According to HISS, C20H8Cl4N2 (#14) (at 2 GPa) has a computed band-gap energy of 0.86 eV.
At the rev-vdW-DF2 level, AuS2Cl (#20) (+1% uniaxial strain along [100]) shows a cell volume per atom of 24.6 A^3/atom.
According to PET-OMat-S (machine-learned potential), CeNi2P2 (#139) (-0.8% biaxial strain in the (100) plane) has a cell volume per atom of 14.5 A^3/atom.
At the HSE06 hybrid DFT level, Zr3NO (#148) (+3.38% shear strain between [1-100] and [0001]) shows a computed band-gap energy of 0.00 eV.
According to DFT-LDA, Ba2Pt2Au2BiAsP2 (#99) (remark: doubtful: it includes the strain energy of another functional's geometry) has a ΔEf of -0.77 eV per atom.
At the DFT (PBEsol) level, Cd3Hg2ZnTe6 (P3m1) (+0.8% biaxial strain in the (0001) plane) (remark: doubtful: the gap is so narrow that the bands may be crossed or inverted) shows a computed minimum direct energy gap of 0.054 eV.
According to r2SCAN+D3(BJ), C22H14N2O2S (#15) (+1.6% biaxial strain in the (100) plane) (remark: doubtful) has an average electron effective mass of 4.06 m_e.
According to DFT (PBEsol), Ba3NiNb2O9 (P-3m1) has a cell volume per atom of 13.2 A^3/atom.
According to WC, MgLa2Co2 (#65) has a net magnetization of 0.26 μ_B/atom.
At the r2SCAN meta-GGA level, Ba3Sr5Ti8O24 (#123) (-1.5% biaxial strain in the (110) plane) shows a lattice strain perpendicular to the (110) planes of 0.925 %.
According to DFT (PBEsol), Ca2CuAgCoO2S2 (#119) has a near-Fermi-level density of states (DOS, window half-width ≈ 0.2 eV) of 0.475 states/eV per atom, a degree of spin polarisation around EF of -74.09 % and a maximum local spin moment of 1.623 μB.
At the DFT (PBEsol) level, Sr2AgAl (#11) shows a near-Fermi-level density of states (DOS, window half-width ≈ 0.2 eV) of 0.759 states/eV per atom, a GH of 9.87 GPa, a modulus of elasticity (Hill average) of 26.68 GPa, a νH of 0.351, a longitudinal wave velocity of the polycrystalline aggregate of 3.248 km/s and a polycrystalline shear wave velocity of 1.556 km/s.